Computed values

[HSE] InZnRhO4 [Imma]: highest zone-center phonon frequency of the computed cell = 636.5 cm-1
[PET-MAD-S 1.6 (machine-learned potential)] SrPtSb-type BaPtAs: highest zone-center phonon frequency of the computed cell = 205.5 cm-1
[PET-MAD-S 1.6 (machine-learned potential)] AgPbCl3 [Pm]: highest zone-center phonon frequency of the computed cell = 228.0 cm-1
[MACE-MPA-0 (machine-learned potential)] Nb3Fe3Ni3In2Ga [Imm2]: highest zone-center phonon frequency of the computed cell = 229.7 cm-1, enthalpy of mixing ΔH_mix from the F-43m end members NbFeNiGa and NbFeNiIn = -1.999 meV/atom
[rVV10] chromium diselenide [Cmcm]: highest zone-center phonon frequency of the computed cell = 363.2 cm-1, maximum local spin moment = 0.961 Bohr magnetons
[MACE-MPA-0 (machine-learned potential)] Zr2Mo3Cr [R-3m]: highest zone-center phonon frequency of the computed cell = 225.8 cm-1
[PET-OMat-S (machine-learned potential)] lead diselenide [Fd-3m]: highest zone-center phonon frequency of the computed cell = 156.6 cm-1
[r²SCAN] ordered Sn0.25Si0.625Ge0.125 [Pm]: highest zone-center phonon frequency of the computed cell = 473.3 cm-1, enthalpy of mixing ΔH_mix from the Pmn21 end members SnGe3 and SnSi3 = 5.067 meV/atom
[GGA-PBEsol] Zn8Sn3GeO16 [Cm]: highest zone-center phonon frequency of the computed cell = 699.6 cm-1, enthalpy of mixing ΔH_mix from the Imma end members Zn2GeO4 and Zn2SnO4 = 0.961 meV/atom
[optB86b-vdW] LiAg2SO4F [P-42m]: highest zone-center phonon frequency of the computed cell = 993.4 cm-1
[HSE] Hg2Zn4TeSSe4 [C2]: highest zone-center phonon frequency of the computed cell = 283.9 cm-1, enthalpy of mixing ΔH_mix from the Imm2 end members HgZn2SSe2 and HgZn2TeSe2 = 1.500 meV/atom
[GGA-PBEsol] Sr2LuBiO6 [Fm-3m]: highest zone-center phonon frequency of the computed cell = 747.5 cm-1
[r²SCAN+rVV10] Hf2ZrSnS8 [C2/m]: highest zone-center phonon frequency of the computed cell = 337.1 cm-1
[PET-OMat-S (machine-learned potential)] CdHgSb2As2 [Pm] (remark: doubtful: it relaxed to a cell whose proportions differ from the given one's by over 8%): highest zone-center phonon frequency of the computed cell = 201.5 cm-1, enthalpy of mixing ΔH_mix from the R3m end members HgSbAs and CdSbAs = 15.59 meV/atom
[HSE] ordered In0.75Al0.25Sb [Pmm2]: highest zone-center phonon frequency of the computed cell = 307.6 cm-1
[GGA-PBEsol] SnPb5SiO8 [Imm2]: highest zone-center phonon frequency of the computed cell = 819.0 cm-1
[r²SCAN] ordered In0.625Ga0.375Sb [I-4m2]: highest zone-center phonon frequency of the computed cell = 199.0 cm-1, enthalpy of mixing ΔH_mix from the F-43m end members InSb and GaSb = 18.28 meV/atom
[r²SCAN] NaIn2Cl3 [C2/m]: highest zone-center phonon frequency of the computed cell = 199.2 cm-1
[rVV10] TeOS [P2_1/m]: highest zone-center phonon frequency of the computed cell = 559.3 cm-1
[HSE] Zn3CdO2S2 [C2]: highest zone-center phonon frequency of the computed cell = 470.4 cm-1, enthalpy of mixing ΔH_mix from the I-42d end members Cd2OS and Zn2OS = 5.375 meV/atom
[r²SCAN] K2Ba2GaBO6 [Cm]: highest zone-center phonon frequency of the computed cell = 1212 cm-1
[rVV10] ordered Hf0.5Zr0.5Cl2 [Pm]: highest zone-center phonon frequency of the computed cell = 319.0 cm-1, enthalpy of mixing ΔH_mix from the R3m end members ZrCl2 and HfCl2 = -0.006 meV/atom
[GGA-PBEsol] AlTaO4 [Cmmm]: highest zone-center phonon frequency of the computed cell = 838.3 cm-1
[rVV10] Hf2TiSe5S [Cm]: highest zone-center phonon frequency of the computed cell = 297.1 cm-1
[MACE-MPA-0 (machine-learned potential)] Cd3Ag [Cmmm]: highest zone-center phonon frequency of the computed cell = 140.7 cm-1
[r²SCAN] LiAg5In2Al4Se12 [I-4]: highest zone-center phonon frequency of the computed cell = 380.1 cm-1, enthalpy of mixing ΔH_mix from the I-4 end members Ag3InAl2Se6 and Li3InAl2Se6 = -0.691 meV/atom
[GGA-PBEsol] Zn2CdSe3 [Cmc2_1]: highest zone-center phonon frequency of the computed cell = 219.6 cm-1, enthalpy of mixing ΔH_mix from the P63mc end members CdSe and ZnSe = 2.152 meV/atom
[GGA-PBEsol] ordered Li3As0.5P0.5 [P-6m2], 1 + 1 superlattice: highest zone-center phonon frequency of the computed cell = 480.2 cm-1
[MACE-MPA-0 (machine-learned potential)] manganese monotelluride [Cmc2_1], +2.4% uniaxial strain along [100]: highest zone-center phonon frequency of the computed cell = 171.3 cm-1
[SevenNet-l3i5 (machine-learned potential)] PdAu [R-3m]: highest zone-center phonon frequency of the computed cell = 160.4 cm-1
[r²SCAN] Rb2PdClF2Br [Amm2]: highest zone-center phonon frequency of the computed cell = 486.0 cm-1, enthalpy of mixing ΔH_mix from the Amm2 end members Rb2PdF3Br and Rb2PdCl3Br = 9.964 meV/atom
[r²SCAN+D3(BJ)] YInSb2S8 [C2/m]: highest zone-center phonon frequency of the computed cell = 335.3 cm-1, enthalpy of mixing ΔH_mix from the P2/m end members InSbS4 and YSbS4 = 11.56 meV/atom